Simulation summary

IrAl (CsCl prototype), Σ3 (112)[1-10] symmetric tilt grain boundary, W on Al site, solute replacing Al at 1.3 Å from the GB plane, coverage of 1 atom per 0.88 nm² by r2SCAN (remark: not checked against measurements) => segregation energy E_seg (zero: solute substituting in bulk IrAl, negative: bound) -0.95 eV